At the r²SCAN+U level, NaNiVO4 [R-3] shows a shear modulus of 34 GPa and a Young's modulus of 88 GPa.

According to DFT (r2SCAN), Ga2 Os1 [I4/mmm, No. 139] has a shear modulus of 137 GPa and a Young's modulus of 337 GPa.

According to r²SCAN+rVV10, Ba1 O1 [F-43m, No. 216] has a shear modulus of 8 GPa and a Young's modulus of 22 GPa. As measured, Ba1 O1 (Fm-3m) has a shear modulus of 36.7 GPa.

At the r²SCAN+rVV10 level, Nb2 S6 Ti1 [P6₃/mcm, No. 193] shows a shear modulus of 31 GPa and a Young's modulus of 76 GPa.

According to DFT (r2SCAN), Mg1 Ni1 Pr4 [F-43m, No. 216] has a shear modulus of 18 GPa and a Young's modulus of 48 GPa.

According to DFT (r2SCAN), Al1 Co9 Ti2 [P4/mmm, No. 123] has a shear modulus of 70 GPa and a Young's modulus of 186 GPa.

At the r²SCAN+rVV10 level, Al2 As1 Si2 Y2 [R-3m, No. 166] shows a shear modulus of 54 GPa and a Young's modulus of 133 GPa.

According to DFT (r2SCAN), Ba6 Mg1 Ni2 O18 W3 [I4/mmm, No. 139] has a shear modulus of 78 GPa and a Young's modulus of 198 GPa.

At the DFT (r2SCAN) level, FePt4Ga3 [R3] shows a shear modulus of 51 GPa and a Young's modulus of 140 GPa.

According to DFT (r2SCAN), Al1 Mg8 Sc3 [P-3m1, No. 164] has a shear modulus of 27 GPa and a Young's modulus of 68 GPa.

At the DFT (PBEsol) level, corundum-type In₂S₃ shows a shear modulus of 25 GPa and a Young's modulus of 68 GPa.

At the r²SCAN+D4 level, La7 O8 Te2 [I4/mmm, No. 139] shows a shear modulus of 18 GPa and a Young's modulus of 48 GPa.